First-principles data

Hf₅Ga₂Sb in No. 69, neutral Sb on the Ga site, 32-site supercell, all Δμ = 0 relative to the elemental phases / PET-MAD-S 1.6 (machine-learned potential) / E_f -0.2 eV